Computed values

formula	symmetry	system	theory	remark	lowest optical phonon at the zone centre (negative if imaginary) [cm⁻¹]
Hg₂Cd₃SSe₄	R3m, #160	-	PET-MAD-S 1.6 (machine-learned potential)	-	18.90
Co4ZnAl3	P4/mmm	-	GGA-PBEsol	-	124.9
NaCa₄Ta₃O₁₂	Im3̄m, #229	-	MACE-MPA-0 (machine-learned potential)	-	-228.1
In₅Ga₃Se₇S	P3m1, #156	-	PET-MAD-S 1.6+D3(BJ) (machine-learned potential)	-	12.19
CS₂	Cmce, #64	-	BEEF-vdW	-	32.00
Si	C2/m, #12	+2.4% (010) biaxial strain	HSE	-	111.3
Pd4AuCuSn4	Pm	-	PET-OMat-S (machine-learned potential)	-	22.12
YSc₂InC	P4/mmm, #123	-	SevenNet-0 (machine-learned potential)	-	70.28
Cr₂TaHfC₄	P2/m, #10	-	GGA-PBEsol	not the ground state	-38.65
HfNiSi₂	Pmn2₁, #31	-	GGA-PBEsol	-	90.26
MgBeZn₃Se₅	Imm2, #44	-	PET-MAD-S 1.6 (machine-learned potential)	-	51.02
Mo₂OsTe₄	P1̄, #2	-	GGA-PBEsol	-	67.88
V₃PdN	Pm3̄m, #221	-	HSE	-	160.4
3R-CuInO₂	-	-	LDA	-	117.8
Ti₅Mo₄	P3̄m1, #164	-	PET-OMat-S (machine-learned potential)	-	90.78
higher manganese silicide Mn₄Si₇	-	-1.6% [001] uniaxial strain	r²SCAN	-	12.15
PdNiSi	P4/nmm	-	PET-OMat-S (machine-learned potential)	-	118.5
HfZr₂Pt₄Ge₄	Immm, #71	-	GGA-PBEsol	-	32.90
ordered In₀.₈Ga₀.₂P	I4̄, #82	-	GGA-PBEsol	-	76.02
Sc₂In₃B₂N₇	I4mm, #107	-	PET-OMat-S (machine-learned potential)	-	-615.9
Cu₇Pb	Fm3̄m, #225	-	GGA-PBEsol	-	58.52
TiCo₆Ge₅	Cmmm, #65	-	GGA-PBEsol	-	79.83
Sc₂SbSe	R3̄m, #166	-	MACE-MPA-0 (machine-learned potential)	-	122.7
Na₂SnMoN₄	I4̄, #82	-	PET-OMat-S (machine-learned potential)	-	136.6
C10H16N2O3S4	C2/c	-	r2SCAN+D3(BJ)	-	32.89
Mg₂Hg₂BeZn₃S₈	Pm, #6	-	PET-OMAD-S (machine-learned potential)	-	14.13
LaTaP₂	R3̄m, #166	-	r²SCAN	-	94.68
KrF3	P21/c	at 1 GPa	r2SCAN+D3(BJ)	-	39.24
Co6Pt2SiGe3	P3m1	-	PET-OMat-S (machine-learned potential)	-	44.02
LuNi₄Cu₃O₁₂	Im3̄, #204	-	GGA-PBEsol	-	102.0
RhNi₄	I4/mmm, #139	-	SevenNet-l3i5 (machine-learned potential)	-	97.00
Y₄GeSe₃	P2/c, #13	-	SevenNet-0 (machine-learned potential)	-	34.81